AFQMC run on kesterite Cu2ZnSiS4 (I-4) finished: E_coh = 3.915 eV/atom